First-principles data

H/Si(001)-(2×1) with ε∥ = +3.0%, reaction PH3(g) + H* → PH2* + H2(g) (exchange with a surface group; the two bonds swap partners) at a surface Si atom, in-plane supercell area 2.51 nm²
functional: rev-vdW-DF2//r2SCAN+rVV10
remark: not checked against measurements
adsorption energy before reaction (negative if bound): -0.25 eV
reaction energy (from the separated reactants to the separated products): -0.30 eV
reaction energy (from the separated reactants to the adsorbed products, before desorption): -0.34 eV
desorption energy of the gaseous product: 0.04 eV

α-quartz SiO2(0001) with 9.7 geminal silanols per nm², etch step (*O)2Si(OH)2 + HF(g) → (*O)SiF(OH)2 + *OH (HF breaking the Si-O back bond, with a neighbouring group of the surface as the proton's relay), 1.44 nm² cell
functional: ωB97M-V//r2SCAN+rVV10 with a CCSD(T) cluster correction
remark: not checked against measurements
adsorption energy before reaction (negative if bound): -0.45 eV
reaction energy (from the separated reactants to the product): 0.54 eV

bare Ge(100), with buckled dimers (p(2×2)), reaction MoO2Cl2 → MoO2Cl* + Cl* (dissociative adsorption), 1.28 nm² cell
functional: HSE06-D3(BJ)//r2SCAN+rVV10
remark: not checked against measurements
adsorption energy before reaction (negative if bound): -1.65 eV
reaction energy (from the separated reactants to the product): -2.08 eV
reaction energy (from the separated reactants to the product, at the best site found): -2.31 eV

fluorinated β-Ga$_2$O$_3$(010) with 11.6×10¹⁴ F/cm², ligand transfer F* + HCOOH → HCOO* + HF, which hands HCOO to a top Ga atom (originally bonded to 3 F and 2 O), 1.37 nm² slab cell
functional: ωB97M-V//r2SCAN+rVV10
remark: not checked against measurements; the surface is metastable, as it has a lower form
adsorption energy before reaction (negative if bound): -1.64 eV
reaction energy (from the separated reactants to the adsorbed products, before desorption): -1.52 eV
reaction energy (from the separated reactants to the separated products, in the surface's lowest form found): -1.07 eV

hydroxylated α-Al$_2$O$_3$(0001) surface (15.3 bridging OH nm⁻²), reaction O-H* + TiCl4 → O-TiCl3* + HCl (first ligand exchange), in-plane supercell area 1.37 nm²
functional: ωB97M-V//r2SCAN+rVV10
remark: not checked against measurements
adsorption energy before reaction (negative if bound): -1.01 eV
reaction energy (from the separated reactants to the separated products): -0.44 eV
reaction energy (from the separated reactants to the separated products, at the best site found): -1.46 eV
reaction energy (from the separated reactants to the adsorbed products, before desorption): -0.84 eV
desorption energy of the gaseous product: 0.40 eV

dimerized Si$_{0.5}$Ge$_{0.5}$(100)-(2×1) with all dimer atoms singly capped by hydrogen, etch step (*Ge)(*GeH)(*Si)SiF + HF(g) → (*GeH)(*Si)SiF2 + *GeH (HF breaking the Si-Ge back bond), initial coordination shell of Si: F at 1.61 Å, Si at 2.36 Å, two Ge at 2.39 and 2.46 Å, rupture of the 2.39 Å bond, supercell area 1.22 nm²
functional: r2SCAN+rVV10
remark: not checked against measurements; one random arrangement of the alloy
adsorption energy before reaction (negative if bound): -0.39 eV
reaction energy (from the separated reactants to the product): -0.71 eV

hydroxylated monoclinic ZrO$_2$(001) with 7.5×10¹⁴ cm⁻² bridging OH groups, reaction O-H* + Ti(OiPr)4 → O-Ti(OiPr)3* + iPrOH (first ligand exchange), in-plane supercell area 1.07 nm²
functional: rev-vdW-DF2//r2SCAN+rVV10
remark: not checked against measurements
adsorption energy before reaction (negative if bound): -1.93 eV
reaction energy (from the separated reactants to the separated products): -0.80 eV
reaction energy (from the separated reactants to the separated products, at the best site found): -1.92 eV
reaction energy (from the separated reactants to the adsorbed products, before desorption): -1.81 eV
desorption energy of the gaseous product: 1.01 eV

β-Si$_3$N$_4$(0001) bearing 6.0 NH$_2$ groups and 6.0 NH groups per nm², reaction N-H* + Ru(EtCp)2 → N-Ru(EtCp)* + EtCpH (first ligand exchange), in-plane supercell area 1.50 nm²
functional: HSE06-D3(BJ)//r2SCAN+rVV10
remark: not checked against measurements
adsorption energy before reaction (negative if bound): -0.81 eV
reaction energy (from the separated reactants to the separated products): 2.00 eV
reaction energy (from the separated reactants to the separated products, at the best site found): 1.92 eV
reaction energy (from the separated reactants to the adsorbed products, before desorption): 1.66 eV
desorption energy of the gaseous product: 0.33 eV